Simulation summary

- ordered K0.5Li0.5AlSi(001) slab [P4/nmm]: DFT-r2SCAN E_surf 0.09 J/m²
- In1 La1 Ni1(11-20) slab [P-62m], non-spin-polarized: DFT-r2SCAN E_surf 1.08 J/m²
- Li3Ti3W5Os5Ir3Si8 [Amm2], (021) surface: DFT-r2SCAN E_surf 2.14 J/m²
- Pt3Ga2GeSi3 [Pmmn], (031) surface: DFT-r2SCAN E_surf 0.96 J/m²